Task: estimate the RPBE ΔSCF on r2SCAN+rVV10 geometries result for a surface Ru atom (bonded to 6 Al and 4 Ru, and to Si of the adsorbate; 0.1 Å above the adsorbate-free surface's top heavy atom) beside reacted SiH2 (split into SiH (on Ru) and H (on Ru)) on clean RuAl(110) surface (at a coverage of 1.00/nm²) (remark: its lab check passed, but had no case like this; other products may be lower).
Answer: XPS chemical shift of Ru 3d5/2 from the substrate component 0.20 eV